Calculated properties

crystal & case & method & remark & result \\
\hline
second transition state in the aqueous cleavage of the Si-O bond of Si(OH)2-O in the ring Si(OH)2O(SiH2O)2 (a cluster model of strained SiO2) by H3PO4 & 3 further explicit waters, etchant at 1 mol/L, associative path; at this point: H transfer & ωB97M-V/SMD//B3LYP-D4 & - & bond order (Wiberg) of the Si–O linkage to the departing fragment 0.59; intrinsic atomic orbital (IAO) charge on the Si center 1.88 e; IAO atomic charge on the departing O atom -1.03 e \\
second transition state in the aqueous cleavage of the Si-O bond of Si(NH2)2(OH)-OSiH3 (a cluster model of silicon oxynitride) by HF2⁻ & 3 further explicit waters, etchant at 1 mol/L, associative path; at this point: Si-O forms & ωB97M-V/SMD//B3LYP-D4 & - & bond order (Wiberg) of the Si–O linkage to the departing fragment 0.61; intrinsic atomic orbital (IAO) charge on the Si center 1.84 e; IAO atomic charge on the departing O atom -1.03 e; WBI of the forming Si–O bond 0.13 \\
first intermediate in the aqueous cleavage of the Si-O bond of Si(OSiH3)2F-OSiH3 (a cluster model of SiO2) by water (helped by NH3) & 3 further explicit waters, etchant at 1 mol/L, associative path; at this point: adduct & ωB97M-V/SMD//B3LYP-D4 & - & bond order (Wiberg) of the Si–O linkage to the departing fragment 0.53; intrinsic atomic orbital (IAO) charge on the Si center 1.88 e; IAO atomic charge on the departing O atom -1.02 e \\
second transition state in the aqueous cleavage of the Si-O bond of Si(OH)2-O in the ring Si(OH)2O(SiH2O) (a cluster model of strained SiO2) by HF2⁻ & 3 further explicit waters, etchant at 1 mol/L, associative path; at this point: Si-O breaks and H transfer & ωB97M-V/SMD//B3LYP-D4 & - & bond order (Wiberg) of the Si–O linkage to the departing fragment 0.31; intrinsic atomic orbital (IAO) charge on the Si center 1.93 e; IAO atomic charge on the departing O atom -0.99 e \\
the second intermediate in the aqueous cleavage of the Si-O bond of SiF3-OSiH3 (a cluster model of SiO2) by water & 3 further explicit waters, in pure water, associative path; at this point: adduct & ωB97M-V/SMD//B3LYP-D4 & - & bond order (Wiberg) of the Si–O linkage to the departing fragment 0.65; intrinsic atomic orbital (IAO) charge on the Si center 2.00 e; IAO atomic charge on the departing O atom -1.01 e \\
second transition state (TS2) in the mechanism by which HF cleaves the Si–O bond of Si(OH)2F-OSiH3 (a cluster representing SiO2) in water & no further explicit waters, etchant at 1 mol/L, associative path; at this point: H transfer & ωB97M-V/SMD//B3LYP-D4 & - & bond order (Wiberg) of the Si–O linkage to the departing fragment 0.44; intrinsic atomic orbital (IAO) charge on the Si center 2.01 e; IAO atomic charge on the departing O atom -0.95 e \\
first transition state in the aqueous cleavage of the Si-O bond of Si(OH)-O at a corner of the cube Si8O12, whose other corners bear H (a cluster model of SiO2) by HF & 3 further explicit waters, etchant at 1 mol/L, associative path; at this point: Si-F forms & ωB97M-V/SMD//B3LYP-D4 & - & bond order (Wiberg) of the Si–O linkage to the departing fragment 0.71; intrinsic atomic orbital (IAO) charge on the Si center 1.92 e; IAO atomic charge on the departing O atom -1.00 e; WBI of the forming Si–F bond 0.18 \\
second transition state in the aqueous cleavage of the Si-O bond of Si(OH)F2-OH by F⁻ & 3 further explicit waters, etchant at 1 mol/L, associative path; at this point: Si-O forms & ωB97M-V/SMD//B3LYP-D4 & - & bond order (Wiberg) of the Si–O linkage to the departing fragment 0.62; intrinsic atomic orbital (IAO) charge on the Si center 1.97 e; IAO atomic charge on the departing O atom -0.88 e; WBI of the forming Si–O bond 0.15 \\
intermediate in the aqueous cleavage of the Si-O bond of Si(CH3)3-OSiH3 (a cluster model of a low-k organosilicate) by OH⁻ with N(CH3)4⁺ & 3 further explicit waters, etchant at 1 mol/L, its parts already together, associative path; at this point: adduct & ωB97M-V/SMD//B3LYP-D4 & - & bond order (Wiberg) of the Si–O linkage to the departing fragment 0.40; intrinsic atomic orbital (IAO) charge on the Si center 1.50 e; IAO atomic charge on the departing O atom -1.01 e \\
the second transition state in the aqueous cleavage of the Si-O bond of SiF2-O in the ring SiF2O(SiH2O)3 (a cluster model of SiO2) by HF & 3 further explicit waters, etchant at 1 mol/L, associative path; at this point: Si-O forms & ωB97M-V/SMD//B3LYP-D4 & - & bond order (Wiberg) of the Si–O linkage to the departing fragment 0.64; intrinsic atomic orbital (IAO) charge on the Si center 1.98 e; IAO atomic charge on the departing O atom -1.01 e; WBI of the forming Si–O bond 0.05 \\
second intermediate in the aqueous cleavage of the Si-O bond of Si(OSiH3)2(OCH3)-OSiH3 (a cluster model of SiO2) by water (helped by H3PO4) & 3 further explicit waters, etchant at 1 mol/L, associative path; at this point: adduct & ωB97M-V/SMD//B3LYP-D4 & - & bond order (Wiberg) of the Si–O linkage to the departing fragment 0.73; intrinsic atomic orbital (IAO) charge on the Si center 1.88 e; IAO atomic charge on the departing O atom -1.00 e \\
second transition state in the aqueous cleavage of the Si-O bond of Si(CH3)2(OH)-OH (a cluster model of a low-k organosilicate) by F⁻ & 3 further explicit waters, etchant at 1 mol/L, associative path; at this point: Si-O breaks & ωB97M-V/SMD//B3LYP-D4 & - & bond order (Wiberg) of the Si–O linkage to the departing fragment 0.14; intrinsic atomic orbital (IAO) charge on the Si center 1.75 e; IAO atomic charge on the departing O atom -0.92 e \\
second transition state in the aqueous cleavage of the Si-O bond of Si(CH3)(OH)2-OSi(OH)3 (a cluster model of a low-k organosilicate) by acid hydrolysis with H3O⁺ & 3 further explicit waters, etchant at 1 mol/L, associative path; at this point: Si-O breaks and H transfer & ωB97M-V/SMD//B3LYP-D4 & - & bond order (Wiberg) of the Si–O linkage to the departing fragment 0.24; intrinsic atomic orbital (IAO) charge on the Si center 1.80 e; IAO atomic charge on the departing O atom -0.86 e \\
the first intermediate in the aqueous cleavage of the Si-O bond of SiF2-O in the ring SiF2O(SiH2O) (a cluster model of strained SiO2) by HF2⁻ & 3 further explicit waters, etchant at 1 mol/L, associative path; at this point: adduct & ωB97M-V/SMD//B3LYP-D4 & - & bond order (Wiberg) of the Si–O linkage to the departing fragment 0.66; intrinsic atomic orbital (IAO) charge on the Si center 1.97 e; IAO atomic charge on the departing O atom -1.05 e \\
first transition state in the aqueous cleavage of the Si-O bond of Si(CH3)3-OSi(OH)3 (a cluster model of a silylated oxide or low-k film) by HO2⁻ (keeping its O-O bond) & 3 further explicit waters, etchant at 1 mol/L, associative path; at this point: Si-O forms & ωB97M-V/SMD//B3LYP-D4 & - & bond order (Wiberg) of the Si–O linkage to the departing fragment 0.56; intrinsic atomic orbital (IAO) charge on the Si center 1.52 e; IAO atomic charge on the departing O atom -1.03 e; WBI of the forming Si–O bond 0.21 \\
the first transition state in the aqueous cleavage of the Si-O bond of Si(OH)3-OGa(OH)2(H2O) (a cluster model of a silicate of Ga) by HF with H3O⁺ & 3 further explicit waters, etchant at 1 mol/L, its parts already together, associative path; at this point: Si-F forms and H transfer & ωB97M-V/SMD//B3LYP-D4 & - & bond order (Wiberg) of the Si–O linkage to the departing fragment 0.76; intrinsic atomic orbital (IAO) charge on the Si center 1.90 e; IAO atomic charge on the departing O atom -1.00 e; WBI of the forming Si–F bond 0.23 \\
TS1 of Si(OSiH3)2(OH)-OSiH3 + H2O (Si–O scission, H2SO4-assisted, aqueous, SiO2 cluster model) & 3 further explicit waters, etchant at 1 mol/L, its parts already together, associative path; at this point: Si-O forms & ωB97M-V/SMD//B3LYP-D4 & - & bond order (Wiberg) of the Si–O linkage to the departing fragment 0.59; intrinsic atomic orbital (IAO) charge on the Si center 1.89 e; IAO atomic charge on the departing O atom -0.99 e; WBI of the forming Si–O bond 0.22 \\
second transition state in the aqueous cleavage of the Si-O bond of Si(SiH3)3-OH (a cluster model of silicon) by F⁻ & 3 further explicit waters, etchant at 1 mol/L, associative path; at this point: Si-O breaks and 2 H transfers & ωB97M-V/SMD//B3LYP-D4 & - & bond order (Wiberg) of the Si–O linkage to the departing fragment 0.14; intrinsic atomic orbital (IAO) charge on the Si center 0.55 e; IAO atomic charge on the departing O atom -0.80 e \\
the first transition state in the aqueous cleavage of the Si-O bond of Si(CH3)(OH)2-OSiH3 (a cluster model of a low-k organosilicate) by water (helped by H2SO4) & 3 further explicit waters, etchant at 1 mol/L, its parts already together, associative path; at this point: Si-O forms & ωB97M-V/SMD//B3LYP-D4 & - & bond order (Wiberg) of the Si–O linkage to the departing fragment 0.60; intrinsic atomic orbital (IAO) charge on the Si center 1.79 e; IAO atomic charge on the departing O atom -0.99 e; WBI of the forming Si–O bond 0.20 \\
the second transition state in the aqueous cleavage of the Si-O bond of Si(OSiH3)2(SiH3)-OSiH3 (a cluster model of silicon's native oxide) by HF with H3O⁺ & 3 further explicit waters, etchant at 1 mol/L, its parts already together, associative path; at this point: Si-O breaks & ωB97M-V/SMD//B3LYP-D4 & - & bond order (Wiberg) of the Si–O linkage to the departing fragment 0.21; intrinsic atomic orbital (IAO) charge on the Si center 1.51 e; IAO atomic charge on the departing O atom -0.87 e \\
first transition state in the aqueous cleavage of the Si-O bond of Si(OH)3-OAl(OH)2(H2O) (a cluster model of a silicate of Al) by water & 3 further explicit waters, in pure water, associative path; at this point: Si-O forms and H transfer & ωB97M-V/SMD//B3LYP-D4 & - & bond order (Wiberg) of the Si–O linkage to the departing fragment 0.54; intrinsic atomic orbital (IAO) charge on the Si center 1.91 e; IAO atomic charge on the departing O atom -0.88 e; WBI of the forming Si–O bond 0.20 \\
first transition state in the aqueous cleavage of the Si-O bond of Si(OSi(OH)3)2F-OSi(OH)3 (a cluster model of SiO2) by water (helped by H3PO4) & 3 further explicit waters, etchant at 1 mol/L, associative path; at this point: Si-O forms & ωB97M-V/SMD//B3LYP-D4 & - & bond order (Wiberg) of the Si–O linkage to the departing fragment 0.71; intrinsic atomic orbital (IAO) charge on the Si center 1.98 e; IAO atomic charge on the departing O atom -1.02 e; WBI of the forming Si–O bond 0.24 \\
aqueous SiF2-O in the ring SiF2O(SiH2O)4 & prior to attack on the bond marked by the dash & ωB97M-V/SMD//B3LYP-D4 & - & bond order (Wiberg) of the Si–O linkage to the departing fragment 0.77; intrinsic atomic orbital (IAO) charge on the Si center 2.08 e; IAO atomic charge on the departing O atom -1.02 e; highest occupied orbital eigenvalue εH -10.875 eV; orbital energy of the possibly diffuse LUMO 0.789 eV \\
the first transition state in the aqueous cleavage of the Si-O bond of C8H24O4Si4 (SMILES C[Si]1(C)O[Si](C)(C)O[Si:1](C)(C)[O:2][Si](C)(C)O1, between its mapped atoms) by acid hydrolysis with H3O⁺ & 3 further explicit waters, etchant at 1 mol/L, associative path; at this point: Si-O forms and H transfer & ωB97M-V/SMD//B3LYP-D4 & a structure keeps a stray imaginary mode & bond order (Wiberg) of the Si–O linkage to the departing fragment 0.45; intrinsic atomic orbital (IAO) charge on the Si center 1.65 e; IAO atomic charge on the departing O atom -0.83 e; WBI of the forming Si–O bond 0.20 \\
second transition state in the aqueous cleavage of the Si-O bond of SiF2-O in the ring SiF2O(SiH2O)3 (a cluster model of SiO2) by acid hydrolysis with H3O⁺ & 3 further explicit waters, etchant at 1 mol/L, associative path; at this point: H transfer & ωB97M-V/SMD//B3LYP-D4 & - & bond order (Wiberg) of the Si–O linkage to the departing fragment 0.69; intrinsic atomic orbital (IAO) charge on the Si center 1.97 e; IAO atomic charge on the departing O atom -1.02 e \\
first intermediate in the aqueous cleavage of the Si-O bond of Si(OH)2F-OSiH3 (a cluster model of SiO2) by water & 3 further explicit waters, in pure water, associative path; at this point: adduct & ωB97M-V/SMD//B3LYP-D4 & - & bond order (Wiberg) of the Si–O linkage to the departing fragment 0.68; intrinsic atomic orbital (IAO) charge on the Si center 1.92 e; IAO atomic charge on the departing O atom -1.03 e \\
second transition state in the aqueous cleavage of the Si-O bond of Si(OH)3-OHf(OH)3 (a cluster model of a silicate of Hf) by water & 3 further explicit waters, in pure water, associative path; at this point: Si-O breaks & ωB97M-V/SMD//B3LYP-D4 & - & bond order (Wiberg) of the Si–O linkage to the departing fragment 0.24; intrinsic atomic orbital (IAO) charge on the Si center 1.89 e; IAO atomic charge on the departing O atom -0.85 e \\
third transition state for Si–O bond cleavage in Si(OSiH3)(OH)F-OSiH3 (SiO2 cluster model) by HF in water & 3 further explicit waters, etchant at 1 mol/L, associative path; at this point: Si-O breaks & ωB97M-V/SMD//B3LYP-D4 & - & bond order (Wiberg) of the Si–O linkage to the departing fragment 0.22; intrinsic atomic orbital (IAO) charge on the Si center 2.00 e; IAO atomic charge on the departing O atom -0.87 e \\
second transition state in the aqueous cleavage of the Si-O bond of SiF-O at a corner of the cage Si4O6, whose other corners bear H (a cluster model of SiO2) by HF & 3 further explicit waters, etchant at 1 mol/L, associative path; at this point: Si-O breaks and H transfer & ωB97M-V/SMD//B3LYP-D4 & - & bond order (Wiberg) of the Si–O linkage to the departing fragment 0.35; intrinsic atomic orbital (IAO) charge on the Si center 1.99 e; IAO atomic charge on the departing O atom -0.92 e \\
first transition state in the aqueous cleavage of the Si-O bond of Si(OH)3-OH by NH2O⁻ & 3 further explicit waters, etchant at 1 mol/L, associative path; at this point: Si-O forms & ωB97M-V/SMD//B3LYP-D4 & - & bond order (Wiberg) of the Si–O linkage to the departing fragment 0.61; intrinsic atomic orbital (IAO) charge on the Si center 1.87 e; IAO atomic charge on the departing O atom -0.91 e; WBI of the forming Si–O bond 0.25 \\
the first transition state in the aqueous cleavage of the Si-O bond of Si(C2H5)(OH)2-OSiH3 (a cluster model of a low-k film or a silane's monolayer) by HF & 3 further explicit waters, etchant at 1 mol/L, associative path; at this point: Si-F forms and H transfer & ωB97M-V/SMD//B3LYP-D4 & - & bond order (Wiberg) of the Si–O linkage to the departing fragment 0.61; intrinsic atomic orbital (IAO) charge on the Si center 1.80 e; IAO atomic charge on the departing O atom -1.04 e; WBI of the forming Si–F bond 0.24 \\
first intermediate in the aqueous cleavage of the Si-O bond of Si(C3H7)(OH)2-OSiH3 (a cluster model of a low-k film or a silane's monolayer) by HF with H3O⁺ & 3 further explicit waters, etchant at 1 mol/L, its parts already together, associative path; at this point: adduct & ωB97M-V/SMD//B3LYP-D4 & - & bond order (Wiberg) of the Si–O linkage to the departing fragment 0.71; intrinsic atomic orbital (IAO) charge on the Si center 1.83 e; IAO atomic charge on the departing O atom -1.01 e; Si-F WBO (newly formed bond) 0.51 \\